Simulation summary

We ran HSE06+D3(BJ) on TaPtS₂Se₂ in Cm, #8 (remark: doubtful: it includes the strain energy of another functional's geometry) and found that its ΔH_f is -0.68 eV per atom.

When a (101̄1)-oriented surface of zinc metagermanate ilmenite (4.1 Å film) is calculated with HSE06, the surface energy is 0.82 J/m².

When Mg₅Ni₃O₈ in R3̄m, #166 is calculated with vdW-DF-C09, the maximum atom-resolved spin moment is 1.528 μ_B.

When a substitutional W impurity at the Ta site (W_Ta) in TaV₂Si₆ in C222, #21 (1 in 4) is calculated with BEEF-vdW (remark: doubtful: it includes the strain energy of another functional's geometry), the substitution energy is 0.33 eV.

When BaPtGa in P213 is calculated with optB88-vdW, the D(E) averaged from about 0.4 eV below to about 0.4 eV above E_F is 0.606 states/eV per atom.

We ran r2SCAN+D3(BJ) on ordered HfS₁.₆Se₀.₄ in P3m1, #156 and found that its lattice parameter a is 3.653 Å and its lattice parameter c is 29.74 Å.

When a neutral vacant Fr site (Va_Fr) in Fr₂NaAsBr₆ in Fm3̄m, #225 (40-atom cell) is calculated with LAK, the total spin moment m_s of the cell is 1 μ_B and the maximum atom-resolved spin moment is 0.032 μ_B.

We ran HSE06 on a (0 0 1)-oriented surface of Ta₂Nb₉ in C2/m, #12 (12.4 Å film) and found that its D(E) averaged from about 0.2 eV below to about 0.2 eV above E_F is 1.042 states/eV per atom.

We ran PBEsol on a (0 1 0)-oriented surface of Sr₄BiBr₅ in C2/m, #12 (9.2 Å film) and found that its valence band maximum below the vacuum level is 3.82 eV.

When a substitutional Ti impurity at the Y site (Ti_Y) in KYIn₂Cl₆ in R3, #146 (1 in 4) is calculated with MS1 (remark: doubtful: it includes the strain energy of another functional's geometry), the substitution energy is 3.26 eV.

When a film, in (111) orientation, of titanium trialuminide (about 9 Å thick, with Rh for the outermost Al) is calculated with LDA, the D(E) averaged from about 0.2 eV below to about 0.2 eV above E_F is 0.806 states/eV per atom.

When a neutral vacant O site (Va_O) (site 1 of 3) in InWO₄F in C2/m, #12 (42-atom cell, from the pure elements) is calculated with r²SCAN, the ΔE_f is 4.71 eV.